First-principles data

the aqueous cleavage of the Si-O bond of Si(OSiH3)2(CH3)-OSiH3 (a cluster model of a low-k organosilicate) by water (3 further explicit waters, in pure water, associative path) was studied in r2SCAN-D4/SMD//B3LYP-D4 (remark: this method missed its lab check; in ωB97M-V/SMD it lies below a neighboring minimum, so is no barrier from that side), where its Gibbs free energy change from the isolated reactants to the second transition state (hydrogen transfer) at 25 °C equals 93.0 kJ mol⁻¹. Within ωB97M-V/SMD//B3LYP-D4, Ga-O bond cleavage by HCl in aqueous solution in Ga(OH)2(H2O)-OSn(OH)3 (a cluster model for In, Ga, Zn or Sn oxides such as IGZO or ITO) (via initial addition of the incoming ligand to the metal, 1 M etchant as a preformed complex, 3 added explicit waters) (remark: this method missed its lab check; the vibrations don't confirm a saddle; includes the metal's uptake of water; the metal may hold too few waters; forms with a further bridge, which can be much lower, were left out) is found to have a relative free energy of TS2 at 25 °C (Ga-O cleavage, separated reactants taken as zero) of -83.2 kJ mol⁻¹.